DFT results

When zinc tin trioxide in R32, rhombohedral is calculated with r2SCAN+rVV10, the energy of formation is -1.79 eV per atom.